| crystal | case | method | remark | result |
|---|---|---|---|---|
| bond scission of adsorbed CCHCHCHCHCC that gives CCHCHCCHCC* and H* on molybdenum (110) | - | rev-vdW-DF2 | - | length of the breaking C-H bond in the transition state 1.61 angstrom; magnitude of the imaginary frequency at the transition state in the rigid-slab approximation 977 cm^-1; net adsorbate charge at the transition state from Bader analysis -2.77 e; change in forward activation energy on including zero-point energy -0.15 eV |
| cyclo[C(CCH)CCHCHCH]* + * → cyclo[C(CCH)CCCHCH]* + H* over Ir(211) | - | rev-vdW-DF2 | - | length of the breaking C-H bond in the transition state 1.50 angstrom; magnitude of the imaginary frequency at the transition state in the rigid-slab approximation 841 cm^-1; net adsorbate charge at the transition state from Bader analysis -0.69 e; change in forward activation energy on including zero-point energy -0.18 eV |
| the reaction CH3CHCH* → CH3CHC* + H* on Al/Co-terminated CoAl(110) | - | rev-vdW-DF2 | - | length of the breaking C-H bond in the transition state 1.56 angstrom; magnitude of the imaginary frequency at the transition state in the rigid-slab approximation 653 cm^-1; net adsorbate charge at the transition state from Bader analysis -0.78 e; change in forward activation energy on including zero-point energy -0.13 eV |
| cyclo[C(C(C)(CH2))CCHC(CH2)CHCH]* + O* → cyclo[C(C(C)(CH2))CCC(CH2)CHCH]* + OH* on Ru(10-15) | - | rev-vdW-DF2 | - | length of the breaking C-H bond in the transition state 1.51 angstrom; r(H···O) of the newly forming bond in the transition structure 1.31 angstrom; magnitude of the imaginary frequency at the transition state in the rigid-slab approximation 1656 cm^-1; net adsorbate charge at the transition state from Bader analysis -2.24 e; change in forward activation energy on including zero-point energy -0.15 eV |
| Cp(ads) → cyclo[CCHCHCHCH](ads) + H(ads) on the Si-terminated (110) surface of Mo3Si | - | rev-vdW-DF2 | - | length of the breaking C-H bond in the transition state 1.71 angstrom; magnitude of the imaginary frequency at the transition state in the rigid-slab approximation 761 cm^-1; net adsorbate charge at the transition state from Bader analysis -1.12 e; change in forward activation energy on including zero-point energy -0.19 eV |
| the reaction CH3CHNCH3* → CH3CNCH3* + H* on Al/Ni-terminated NiAl(110) | - | rev-vdW-DF2 | - | length of the breaking C-H bond in the transition state 1.58 angstrom; magnitude of the imaginary frequency at the transition state in the rigid-slab approximation 752 cm^-1; net adsorbate charge at the transition state from Bader analysis -1.01 e; change in forward activation energy on including zero-point energy -0.14 eV |
| CHC_ads → C2_ads + H_ads on aluminum-terminated Al3Ta(110) | - | rev-vdW-DF2 | - | length of the breaking C-H bond in the transition state 1.82 angstrom; magnitude of the imaginary frequency at the transition state in the rigid-slab approximation 680 cm^-1; net adsorbate charge at the transition state from Bader analysis -2.84 e; change in forward activation energy on including zero-point energy -0.15 eV |
| dissociation of adsorbed CH3CH(CH3)NCHCH3 into adsorbed CH3CH(CH3)NCCH3 and H on the Ni/Si-terminated NiSi(111) surface | - | rev-vdW-DF2 | - | length of the breaking C-H bond in the transition state 1.49 angstrom; magnitude of the imaginary frequency at the transition state in the rigid-slab approximation 699 cm^-1; net adsorbate charge at the transition state from Bader analysis -1.38 e; change in forward activation energy on including zero-point energy -0.16 eV |
| CH3CHCH3* → CH3CCH3* + H* on C49 TiSi2(021) (Si-terminated, a < c < b setting) | - | rev-vdW-DF2 | the saddle has no imaginary mode on a rigid slab | length of the breaking C-H bond in the transition state 1.94 angstrom; net adsorbate charge at the transition state from Bader analysis -1.32 e; change in forward activation energy on including zero-point energy -0.16 eV |
| reaction Ni(dmap)2* → Ni(CH3N(CH3)CHCH(CH3)O)(dmap)* + H* on Si-terminated NiSi2(111) | dmap: 1-dimethylamino-2-propoxide | rev-vdW-DF2 | - | length of the breaking C-H bond in the transition state 2.17 angstrom; magnitude of the imaginary frequency at the transition state in the rigid-slab approximation 193 cm^-1; net adsorbate charge at the transition state from Bader analysis -0.78 e; change in forward activation energy on including zero-point energy -0.22 eV |
| CH3C* + O* → CH2C* + OH* on Rh(111) | - | rev-vdW-DF2 | - | length of the breaking C-H bond in the transition state 1.54 angstrom; r(H···O) of the newly forming bond in the transition structure 1.16 angstrom; magnitude of the imaginary frequency at the transition state in the rigid-slab approximation 1225 cm^-1; net adsorbate charge at the transition state from Bader analysis -0.82 e; change in forward activation energy on including zero-point energy -0.17 eV |
| CH2C(CH)C(CH2)CH2_ads → CH2C(C)C(CH2)CH2_ads + H_ads on aluminum-terminated RuAl(100) | - | rev-vdW-DF2 | - | length of the breaking C-H bond in the transition state 1.48 angstrom; magnitude of the imaginary frequency at the transition state in the rigid-slab approximation 765 cm^-1; net adsorbate charge at the transition state from Bader analysis -2.62 e; change in forward activation energy on including zero-point energy -0.16 eV |
| dissociation of adsorbed CH2CH into adsorbed C2H2 and H on the Al/Ir-terminated IrAl(110) surface | - | rev-vdW-DF2 | - | length of the breaking C-H bond in the transition state 1.42 angstrom; magnitude of the imaginary frequency at the transition state in the rigid-slab approximation 677 cm^-1; net adsorbate charge at the transition state from Bader analysis -0.62 e; change in forward activation energy on including zero-point energy -0.13 eV |
| the reaction CH3CH2CH3* → CH3CH2CH2* + H* on N/Ti-terminated TiN(100) | - | rev-vdW-DF2 | - | length of the breaking C-H bond in the transition state 1.64 angstrom; magnitude of the imaginary frequency at the transition state in the rigid-slab approximation 786 cm^-1; net adsorbate charge at the transition state from Bader analysis -0.14 e; change in forward activation energy on including zero-point energy -0.15 eV |
| elementary step cyclo[CH2CH2CH2CH2CH2CH2]* ⟶ cyclo[CH2CH2CH2CH2CH2CH]* + H* on the Ru/Si-terminated (110) facet of RuSi in the CsCl structure | - | rev-vdW-DF2 | - | length of the breaking C-H bond in the transition state 1.88 angstrom; magnitude of the imaginary frequency at the transition state in the rigid-slab approximation 256 cm^-1; net adsorbate charge at the transition state from Bader analysis -0.19 e; change in forward activation energy on including zero-point energy -0.12 eV |
| C6H6(ad) → cyclo-CCHCHCHCHCH(ad) + H(ad) on cobalt (0001) | - | rev-vdW-DF2 | - | length of the breaking C-H bond in the transition state 1.76 angstrom; magnitude of the imaginary frequency at the transition state in the rigid-slab approximation 818 cm^-1; net adsorbate charge at the transition state from Bader analysis -0.64 e; change in forward activation energy on including zero-point energy -0.17 eV |